## theta-alumina, iron interstitial, in the energetically most favorable arrangement on its migration route
DFT (PBEsol) results
remark: a rival form or path lies close; the supercell may bias an open shell's anisotropy; not checked against measurements
algebraically smallest eigenvalue of Pij, the elastic dipole tensor, in the +3 charge state with EF at the valence-band edge (positive if the crystal expands): 12.5 eV
intermediate principal component of the defect elastic dipole in charge state +3, Fermi energy at the valence-band maximum, positive for a defect that expands the host: 17.7 eV
highest principal component of the elastic dipole tensor, P_max (charge state +3, Fermi level at the valence band maximum, positive for expansion of the host): 27.3 eV

## zircon-type hafnium silicate, boron at the silicon position adjacent to phosphorus at the silicon position, most favourable atomic arrangement for each defect charge
HSE06 hybrid DFT results
remark: the supercell may bias an open shell's anisotropy; not checked against measurements
algebraically smallest eigenvalue of Pij, the elastic dipole tensor, in the +1 charge state with EF at the valence-band edge (positive if the crystal expands): -20.2 eV
intermediate principal component of the defect elastic dipole in charge state +1, Fermi energy at the valence-band maximum, positive for a defect that expands the host: -11.1 eV
highest principal component of the elastic dipole tensor, P_max (charge state +1, Fermi level at the valence band maximum, positive for expansion of the host): -4.9 eV